Simulation summary

LaRh [Pm-3m]; r2SCAN meta-GGA; net moment 0.00 μB per atom
Pt3Lu4Ca3 [No. 186]; DFT (PBE); net moment 0.00 μB per atom
Na2BeF4 [P-3m1]; DFT (PBE); net moment 0.00 μB per atom
MnRbCl3 [No. 221]; HSE06 hybrid DFT; net moment 0.00 μB per atom
Li7SbTe2 [No. 63]; r2SCAN+rVV10; net moment 0.00 μB per atom
Be2Co2Gd [No. 139]; r2SCAN meta-GGA; net moment 0.00 μB per atom
Fe3B [No. 63]; r2SCAN meta-GGA; net moment 1.81 μB per atom
Sc5Ge3 [P63/mcm]; r2SCAN meta-GGA; net moment 0.00 μB per atom